Simulation summary

According to HSE06, oxygen interstitial close to the amorphous HfO2/amorphous Al2O3 interface (distance to interface 2 = 5.1 Å, in a-Al2O3, CN(O) = 2 at q = +2, CN(Al) = 3 at q = -2) (remark: one site in one model; a metastable level; the glass itself may hold the carrier; includes a wider rearrangement of the stack; the defect moves or rebonds away from this site; not converged with the cell's size; this method missed its lab check) has a defect level (-1/-2) above E_V of a-HfO2 of 0.50 eV, a depth of the (-1/-2) defect level below the conduction band edge of amorphous HfO2 of 5.05 eV, a defect level (-1/-2) above E_V of a-Al2O3 of 0.37 eV and a depth of the (-1/-2) defect level below the conduction band edge of amorphous Al2O3 of 5.07 eV.